orthorhombic CaCoSi$_{2}$ in Cmcm; r2SCAN meta-GGA; volumetric mass density: 3.88 g/cm^3; E$_{hull}$ (compound itself excluded from the hull): 68 meV per atom; atomisation energy per atom: 4.51 eV/atom; N(E$_{F}$): 0.53 per eV per atom
Co2AlGe in Pmma; r2SCAN meta-GGA; volumetric mass density: 7.76 g/cm^3; E$_{hull}$ (compound itself excluded from the hull): 75 meV per atom; atomisation energy per atom: 4.48 eV/atom; N(E$_{F}$): 0.28 per eV per atom
triclinic InMo$_{2}$O$_{4}$ in P$\bar{1}$; r2SCAN+rVV10; volumetric mass density: 6.29 g/cm^3; E$_{hull}$ (compound itself excluded from the hull): 86 meV per atom; atomisation energy per atom: 5.49 eV/atom
rhombohedral Na$_{2}$BiNbO$_{6}$ in R$\bar{3}$; r2SCAN meta-GGA; volumetric mass density: 5.45 g/cm^3; E$_{hull}$ (compound itself excluded from the hull): 12 meV per atom; atomisation energy per atom: 4.79 eV/atom